| crystal | symmetry | case | theory | remark | result |
|---|---|---|---|---|---|
| 3C-silicon carbide | - | substitutional Fe impurity at the Si site, total magnetization (μB): 3 for q = +1, 4 for q = 0 | DFT-HSE06 | - | mass-weighted structural difference ΔQ = (Σ m$_{i}$ ΔR_i²)^½ between charge states +1 and 0 0.73 amu^½ Å; ΔR$_{max}$ between charge states +1 and 0 0.05 angstrom |
| cubic BAs | F-43m | Bi on B's site, net spin 1 μB at charge +1 and 0 μB at charge 0 | DFT-HSE06 | - | mass-weighted structural difference ΔQ = (Σ m$_{i}$ ΔR_i²)^½ between charge states +1 and 0 5.54 amu^½ Å; ΔR$_{max}$ between charge states +1 and 0 0.40 angstrom |
| monoclinic hafnium oxide | No. 14 | pair made of a substitutional Ti impurity at the Hf site and N at an interstitial site, total magnetization (μB): 1 for q = 0, 0 for q = -1 | DFT-HSE06 | one charge is never the lowest (negative U) | mass-weighted structural difference ΔQ = (Σ m$_{i}$ ΔR_i²)^½ between charge states 0 and -1 3.34 amu^½ Å; ΔR$_{max}$ between charge states 0 and -1 0.29 angstrom |
| IGZO (InGaZnO$_{4}$) | No. 10 | pair made of Ga on the Zn site and a missing Zn atom, ordered cation arrangement, net magnetization 1 μB (q = +2), 0 μB (q = +1) | DD-r²SCAN | one charge is never the lowest (negative U) | mass-weighted structural difference ΔQ = (Σ m$_{i}$ ΔR_i²)^½ between charge states +2 and +1 3.14 amu^½ Å; ΔR$_{max}$ between charge states +2 and +1 0.29 angstrom |